First-principles data

formula; symmetry; method; K0 [GPa]
orthorhombic Ca2HfO4; Pbam; r²SCAN; 136
rhombohedral Hf6InN; R-3; r²SCAN; 131
rhombohedral Ba2AuO2Br; R-3m; r²SCAN+rVV10; 48
LaYFe2Ge4; Pm; r²SCAN; 88
orthorhombic Be2PN3; Cmc21; r²SCAN; 231
orthorhombic CaYZn10; Pmmm; r²SCAN; 82
monoclinic Pb3(SeO3)2I2; C2/c; r²SCAN; 21
tetragonal Sr2EuCu2RuO8; P4/mmm; r²SCAN; 148
orthorhombic SmIr2B2; Fddd; r²SCAN; 208
monoclinic La6Ru2Ag; C2/m; r²SCAN; 43
Mg3Pd4In; I4/mmm; r²SCAN; 112
orthorhombic Ca2FeRh2; Immm; r²SCAN; 85
rhombohedral ordered Ga0.5Al0.5F3; R-3; r²SCAN; 44
orthorhombic Sr2InAlS5; Cmc21; r²SCAN; 51
NASICON-type RbZr2(PO4)3; -; r²SCAN; 123
tetragonal MgCo2IrC; P4/mmm; r²SCAN; 189
monoclinic BaSe3; Pc; r²SCAN+rVV10; 28
cubic Sc4CoAl; F-43m; r²SCAN; 77
tetragonal Mg5IrAg; P4/mmm; r²SCAN; 65
Sc7GaS5; Cmcm; r²SCAN; 98
tetragonal Sr5Ag2Au; I4/mcm; r²SCAN; 27
cubic YMgAu2; Fm-3m; r²SCAN; 92
TlMo3Te3; P63/m; r²SCAN+rVV10; 43
monoclinic TaNb10; C2/m; r²SCAN; 177
monoclinic Li4(OH)3Br; P21/m; r²SCAN; 22
Zr3Cu4Si6; I4/mmm; r²SCAN; 142
tetragonal ScCrRh4Al2; P4/mmm; r²SCAN; 191
trigonal K3V3O8; P-3m1; r²SCAN+U; 60
Y6CN2S2; C2/m; r²SCAN; 105
hexagonal Ti6Si2P; P-62m; r²SCAN; 155
tetragonal LaRu2Ga2B; P4/mmm; r²SCAN; 146
Cu4Sb; I4/m; r²SCAN; 121